[r2SCAN meta-GGA] copper manganese hafnium sulfide (CuMnHfS4) (Imma): formation energy from the elements = -1.18 eV per atom